{"formula": "hydrogen interstitial (H_i) in the vicinity of the Si(001)–SiO2 interface (structural model 3)", "case": "1.3 Å into the amorphous SiO2 from interface 1, bonded to 1 Si at charge +1, bonded to 1 Si at charge -1", "xc": "HSE06", "remark": "one site in one model; one charge is only metastable; its rebonding leaves an atom further out short of a bond; the H stays a proton, with its electrons on the stack's own atoms; this method missed its lab check", "thermodynamic transition level ε(+1/0) relative to the Si valence band maximum [eV]": 1.45, "depth of the (+1/0) transition level below the Si conduction band edge [eV]": -0.33, "trap energy E_T − E_V for the +1/0 transition, with respect to the a-SiO2 valence band [eV]": 4.96, "E_C − E_t (+1/0, a-SiO2) [eV]": 2.51, "thermodynamic transition level ε(0/-1) relative to the Si valence band maximum [eV]": 1.14, "depth of the (0/-1) transition level below the Si conduction band edge [eV]": -0.01}